{"compound": "S at the Σ5 [001] symmetric tilt grain boundary with (210) boundary plane in fcc Cu", "system": "substitutional solute on the Cu site, 3.5 atoms nm⁻²", "method": "r2SCAN", "shortest S-Cu distance [Å]": 2.24, "Bader charge of the S solute [e]": -0.81, "expansion normal to the boundary, relative to the clean one [Å]": 0.07}